HfO2/nitrided SiO2 on Si(001), Hf atom (bonded to 5 O at 1.94 to 2.29 Å and 1 N at 2.19 Å; 1.7 Å into the amorphous HfO2 from the SiO2/HfO2 interface nearest the channel's upper face) in a stack
functional: r2SCAN ΔSCF on HSE06 geometries
remark: atoms' shifts narrowly missed their lab check; one small model of the interface; a final state kept from drawing electrons into an empty level; the frozen core made Hf's shifts 21% too large in test molecules
E_B − ⟨E_B⟩ for Hf 4f (average taken inside the amorphous HfO2): -0.08 eV

amorphous HfO2 on an amorphous SiO2 substrate, Hf atom (bonded to 5 O at 1.94 to 2.12 Å; 3.2 Å from the defect's centre; 1.4 Å into the amorphous HfO2 from the interface) at an O vacancy with added 2 H (charge +4; 0.3 Å into the amorphous HfO2 from the interface) in a stack
functional: r2SCAN ΔSCF on HSE06 geometries
remark: atoms' shifts narrowly missed their lab check; one small model of the interface; includes a wider rearrangement of the stack; an unsure alignment; the passivant doesn't stay bonded at the defect; the frozen core made Hf's shifts 21% too large in test molecules
Hf 4f core-level shift with respect to the mean binding energy in the interior of a-HfO2 without the defect: 1.21 eV

amorphous HfO2 on amorphous In3GaZn2O8, Hf atom (bonded to 7 O at 2.05 to 2.52 Å; 4.7 Å from the defect's centre; 0.7 Å into the amorphous HfO2 from the interface) at an O vacancy with added H (charge +3; 1.1 Å into the amorphous In3GaZn2O8 from the interface) in a stack
functional: PBEsol ΔSCF on HSE06 geometries
remark: atoms' shifts narrowly missed their lab check; one small model of the interface; includes a wider rearrangement of the stack; atoms move off their sites; the passivant doesn't stay bonded at the defect; the frozen core made Hf's shifts 21% too large in test molecules
Hf 4f BE shift vs. the same atom without the defect: 0.53 eV
initial-state Hf 4f binding energy shift relative to the same atom in the defect-free structure: 0.54 eV
final-state (screening) contribution to the Hf 4f binding energy shift relative to the same atom in the defect-free structure: -0.01 eV

baddeleyite-type HfO2, S-S pair (SO–SO), charge 0, on the O site with 3 Hf at 2.04 to 2.14 Å, atom: Hf with 5 O at 2.07 to 2.31 Å and 2 S at 2.39 to 2.43 Å, 2.4 Å from the defect
functional: PBEsol ΔSCF on r2SCAN geometries
remark: such values missed their lab check, which had only other elements; the frozen core may make Hf's shifts 10 to 20% too large
Hf 4f core-level binding energy shift from the defect-free crystal: -0.53 eV